- HfTaC2 [P3m1]: DFT-r2SCAN a-axis lattice constant 3.213 Å, lattice parameter c 15.75 Å
- LaAs5 [P21/m], lead dopant on an arsenic site (5-fold site), 1 in 30: DFT-r2SCAN a-axis lattice constant 4.946 Å, b-axis length 10.45 Å, lattice parameter c 6.030 Å, average nearest-neighbor distance at the 2-coordinate dopant site 2.751 Å, relative change in volume per atom 1.200 %
- MgLaRhSi2 [I-4m2], tin dopant on a silicon site, 1 in 10: DFT-r2SCAN a-axis lattice constant 4.201 Å, lattice parameter c 10.95 Å, average nearest-neighbor distance at the 5-coordinate dopant site 2.717 Å, relative change in volume per atom 2.537 %
- Ca2Pt7GaSi3 [I-4m2]: DFT-r2SCAN a-axis lattice constant 4.017 Å, lattice parameter c 27.64 Å
- CuAu2Te4 [C2/m], bromine dopant on a tellurium site (7-fold site), 1 in 16: DFT-PBEsol a-axis lattice constant 12.84 Å, b-axis length 4.218 Å, lattice parameter c 7.399 Å, average nearest-neighbor distance at the 7-coordinate dopant site 3.125 Å, relative change in volume per atom 0.275 %
- Cu2SbTe3 [Cc]: DFT-r2SCAN a-axis lattice constant 7.035 Å, b-axis length 14.57 Å, lattice parameter c 7.090 Å, mass per unit volume 6.064 g/cc, mean nearest-neighbour (NN) spacing 2.595 Å, cell angle beta (conventional cell) 107.9 °
- Ba2AuS3 [C2/m], arsenic dopant on a gold site, 1 in 5: DFT-PBEsol a-axis lattice constant 6.492 Å, b-axis length 15.50 Å, lattice parameter c 4.254 Å, average nearest-neighbor distance at the 4-coordinate dopant site 2.492 Å, relative change in volume per atom -0.211 %
- Ir6CoNi [C2/m]: DFT-PBEsol a-axis lattice constant 8.411 Å, b-axis length 3.743 Å, lattice parameter c 7.494 Å